DFT results

When PdTiZr2Si4 [Pm] is calculated with r2SCAN, the shortest Zr–neighbor distance in the first coordination shell is 2.670 angstrom and the longest Zr bond length in the first coordination shell is 2.960 angstrom.
We ran PBE on ordered Zr0.25Ti0.75O2 [C222] ([100]–[010] shear strain: +2.4%) and found that its shortest Zr–neighbor distance in the first coordination shell is 2.059 angstrom and its longest Zr bond length in the first coordination shell is 2.127 angstrom.
When ordered Zr0.25Hf0.75Si [Pm] is calculated with PBE, the shortest Zr–neighbor distance in the first coordination shell is 2.724 angstrom and the longest Zr bond length in the first coordination shell is 2.911 angstrom.
We ran PBE on ordered Hf0.5Zr0.5N [C2/m] and found that its shortest Zr–neighbor distance in the first coordination shell is 2.293 angstrom and its longest Zr bond length in the first coordination shell is 2.313 angstrom.
When ZrSi2N4 [Pm] is calculated with PBE, the shortest Zr–neighbor distance in the first coordination shell is 1.956 angstrom and the longest Zr bond length in the first coordination shell is 2.120 angstrom.
We ran rVV10 on PtZrS4 [C2/m] and found that its shortest Zr–neighbor distance in the first coordination shell is 2.575 angstrom and its longest Zr bond length in the first coordination shell is 2.600 angstrom.